Computed values

the reaction Ru(hfac)2(CO)2* → Ru(hfac)2(CO)* + CO* on Ru(0001) precovered with 0.6 hfac per nm² (1.59 nm² cell, hfac: hexafluoroacetylacetonate) was studied in RPBE//rev-vdW-DF2 (remark: any barrier to entering the layer is left out; the top lies below the separated reactants or products), where its transition-state level on the energy profile, with the gas-phase reactant as zero equals 0.99 eV.
the reaction MoCp2Cl2* → MoCp2Cl* + Cl* on Mo(110) precovered with 5.7 CH3 per nm² (1.75 nm² cell) was studied in RPBE//rev-vdW-DF2 (remark: any barrier to entering the layer is left out), where its transition-state level on the energy profile, with the gas-phase reactant as zero equals 1.83 eV.
Within rev-vdW-DF2, Nb(CH3)3Cl2* → Nb(CH3)2Cl2* + CH3* on Cl-precovered, Si-terminated NbSi2(10-12) (7.8 Cl/nm²) (1.53 nm² cell) (remark: this method missed its lab check on clean surfaces' barriers; the layer has a lower arrangement that the search missed; the surface itself rearranges; any barrier to entering the layer is left out; DFT didn't follow the whole path) is found to have a transition-state level on the energy profile, with the gas-phase reactant as zero of 0.09 eV.
HI* → H* + I* on PF3-precovered Rh(111) (3.0 PF3/nm²) (1.01 nm² cell) was studied in RPBE//rev-vdW-DF2 (remark: any barrier to entering the layer is left out; the saddle is mainly another motion than the bond's breaking; the top lies below the separated reactants or products), where its transition-state level on the energy profile, with the gas-phase reactant as zero equals -0.09 eV.
Ir(acac)3(ads) → Ir(acac)2(ads) + acac(ads) on acac-precovered Ir(211) (1.1 acac/nm²) (1.82 nm² cell, acac: acetylacetonate) was studied in r²SCAN+rVV10//rev-vdW-DF2 (remark: the same calculation in rev-vdW-DF2 missed its lab check on clean surfaces' barriers; any barrier to entering the layer is left out; DFT didn't follow the whole path), where its transition-state level on the energy profile, with the gas-phase reactant as zero equals -2.12 eV.
the reaction [CH3][N]1[SiH]2[N]([CH3])[C]12[CH3]* → cyclo[C(CH3)N(CH3)SiHN(CH3)]* on Ni/Si-terminated NiSi(010) (axes b < a < c) was studied in rev-vdW-DF2 (remark: this method missed its lab check; it probably has a faster way to split; an earlier saddle may be higher; further bonds break past the saddle; the top lies below the separated reactants or products), where its transition-state level on the energy profile, with the gas-phase reactant as zero equals -3.28 eV.
the dissociation of adsorbed SiH2Cl2 into adsorbed SiH2Cl and Cl on the Si-terminated C54-TiSi2(111) surface precovered with 10.3 CH3/nm² (1.36 nm² cell) was studied in r²SCAN+rVV10//rev-vdW-DF2 (remark: the same calculation in rev-vdW-DF2 missed its lab check on clean surfaces' barriers; the layer has a lower arrangement that the search missed; the surface itself rearranges; the layer rearranges into a lower form than its reference; may include a further rebuilding of the surface; the barrier may be too low, as DFT didn't follow the whole path), where its transition-state level on the energy profile, with the gas-phase reactant as zero equals 1.99 eV.
decomposition of Si3H8* to SiH3SiH2SiH2* + H* on Ru/Si-terminated RuSi(110) in the CsCl structure type, preloaded with 12.3 O/nm² (0.97 nm² cell) was studied in rev-vdW-DF2 (remark: this method missed its lab check on clean surfaces' barriers; the layer has a lower arrangement that the search missed; the surface itself rearranges; counts from the reactant's rearranged layer; the search may have missed a lower arrangement of the layer; may include a further rebuilding of the surface; any barrier to entering the layer is left out), where its transition-state level on the energy profile, with the gas-phase reactant as zero equals 0.09 eV.
the reaction AlI3* → AlI2* + I* on Al/Sc-terminated Al3Sc(111) precovered with 2.5 (MeCp) per nm² (2.03 nm² cell) was studied in r²SCAN+rVV10//rev-vdW-DF2 (remark: the same calculation in rev-vdW-DF2 missed its lab check on clean surfaces' barriers; the surface itself rearranges; may include a further rebuilding of the surface), where its transition-state level on the energy profile, with the gas-phase reactant as zero equals -1.58 eV.
Within rev-vdW-DF2, the reaction Mo((CH3)3CN)2(N(CH3)2)2* → Mo((CH3)3CN)2(N(CH3)2)* + N(CH3)2* on Si-terminated tetragonal MoSi2(112) precovered with 1.8 (CH3)3CN per nm² (1.65 nm² cell) (remark: this method missed its lab check on clean surfaces' barriers; the barrier may be far too high, as the path may not begin at the reactant's lowest pose; the surface itself rearranges; the layer rearranges into a higher form than its reference, and a lower one may exist) is found to have a transition-state level on the energy profile, with the gas-phase reactant as zero of -0.54 eV.
the reaction Co(Me-amd)2* → Co(Me-amd)* + Me-amd* on Si-terminated CoSi2(111) precovered with 8.1 Cl per nm² (1.49 nm² cell, Me-amd: N,N'-dimethylacetamidinate) was studied in RPBE//rev-vdW-DF2 (remark: the surface itself rearranges; the layer rearranges into a higher form than its reference, and a lower one may exist; only an estimate, as no saddle converged), where its transition-state level on the energy profile, with the gas-phase reactant as zero equals 4.12 eV.
the reaction Ru(C6H6)(chd)* → Ru(chd)* + C6H6* on Al-terminated RuAl(100) precovered with 16.1 H per nm² (1.61 nm² cell, chd: 1,3-cyclohexadiene) was studied in optB88-vdW//rev-vdW-DF2 (remark: the same calculation in rev-vdW-DF2 missed its lab check on clean surfaces' barriers; any barrier to entering the layer is left out; DFT didn't follow the whole path), where its transition-state level on the energy profile, with the gas-phase reactant as zero equals -0.49 eV.